{"formula": "bare hexagonal-structure La2O3(0001) slab", "case": "band of the La-O stretch of O bonded to La and Mo (mixed with the antisymmetric La-O stretch of O bonded to three La and Mo; the lower in wavenumber of 2 such; 2 modes per cell) at the reacting site after the step MoO2Cl2 → MoO2Cl* + Cl*, 1.2 nm² per periodic cell", "xc": "PBEsol", "remark": "the product may have lower forms", "average length of the stretching bonds [Å]": 2.394}
{"formula": "layered hexagonal Al0.67Sc0.33N (flatness imposed) with an As content of 8.33% on the anion sublattice", "case": "cell and ions relaxed to zero stress, single Al32Sc16N44As4 SQS cell", "xc": "r2SCAN+rVV10", "mean q_B(Al) [e]": 2.49, "mean q_B(Sc) [e]": 1.84, "mean q_B(N) [e]": -2.31, "mean q_B(As) [e]": -1.92}
{"formula": "Ir(111) (clean surface)", "case": "ordered monolayer of the thiol C6HF5S (R-SH → RS* + ½ H2, R = pentafluorophenyl), areal density 3.93 nm⁻², 2-molecule supercell", "xc": "r2SCAN+rVV10 on rev-vdW-DF2 geometries", "remark": "not checked against measurements", "bare-surface work function Φ_0 [eV]": 5.65}
{"formula": "clean GaN(10-10)", "case": "band of the antisymmetric Ga-N stretch of NH bonded to three Ga (2 modes per cell) at the reacting site after the step H2O(g) → OH* + H* (at two bonded surface atoms (bare Ga and bare N)), 1.3 nm² per periodic cell", "xc": "PBEsol", "remark": "not checked against measurements; the product may have lower forms; less sure, as it couples to atoms that were held; rough, from few k-points", "sum of the two in-plane components of the infrared intensity per cell [km/mol]": 580}